- Pd7In [I4/mmm, tetragonal], +2% uniaxial strain parallel to [100]: rev-vdW-DF2 density of states within about 0.2 eV of the Fermi energy 1.281 states/eV per atom
- K2TeBr4 [I4/mmm]: DFT (r2SCAN) calculated density 3.443 g/cc, mean nearest-neighbour distance 2.964 Å, a-axis length 7.724 Å, c-axis length 8.495 Å, average distance from the Br site to the atoms in its nearest-neighbour shell 2.766 Å
- CaInLaGa [F-43m, cubic]: LAK ΔH_f -0.56 eV/atom
- ordered In0.5Ga0.5P0.5As0.5 [P3m1, trigonal]: optB88-vdW calculated bandgap energy 0.00 eV
- ordered YTa0.5Nb0.5O4 [C2, monoclinic]: HSE06+BSE E_b (lowest direct exciton) 1.126 eV, E_opt (first bright exciton) 4.970 eV, refractive index n at 589 nm with electron-hole interaction 2.193
- VNO2F6 [Cmmm, orthorhombic], under 3 GPa: rVV10 (remark: doubtful: it relaxed to a cell whose proportions differ from the given one's by over 8%) mean atomic volume 11.3 A^3/atom
- B2NP [Pmn21, orthorhombic]: DFT-LDA (remark: without LO-TO splitting) highest phonon wavenumber at q = 0 (without LO–TO splitting) 1014 cm^-1
- ordered In0.25Ga0.25Al0.5N [Pmm2, orthorhombic]: hybrid DFT (HSE06) ΔH_f -0.82 eV/atom